Crystal & Space group & Theory & Remark & Energy of mixing ΔE$_{mix}$ (reference states: Ba$_2$H$_3$NSe$_6$ and Sr$_2$H$_3$NSe$_6$, both in space group P-62m) [meV atom⁻¹] \\
\hline
hexagonal Ba$_3$SrH$_6$N$_2$Se$_{12}$ & P-6, No. 174 & PBE & doubtful: the cell and its end members may not have kept one structure & 1.693 \\
hexagonal BaSr$_3$H$_6$N$_2$Se$_{12}$ & P-6, No. 174 & PBE+D3(BJ) & doubtful: it includes the strain energy of another functional's geometry & 2.156 \\